First-principles data

With DFT (PBE), we obtain for Mn6RuPtN2 (P4/mmm) (+0.75% biaxial strain in the (001) plane) (remark: doubtful) a DOS within ~0.2 eV of EF of 0.708 states/eV per atom, an electron spin polarization in an energy window around EF of 13.12 % and a highest spin moment of any atom of 3.130 μ_B. With DFT (PBE), we obtain for hexagonal close-packed Ag a DOS within ~0.2 eV of EF of 0.288 states/eV per atom, an average vF of 12.97 10⁵ m/s, an isotropic shear modulus μ (Hill approximation) of 29.46 GPa, a Hill-averaged Young's modulus of 79.87 GPa, an elastic stiffness c11 of 132.4 GPa and an elastic stiffness c12 of 78.93 GPa. In the lab, Ag (Fm-3m) shows a shear modulus of 27 GPa (approximate). In the lab, Ag (fcc, Fm-3m) shows a Young's modulus of 80 GPa (293 K).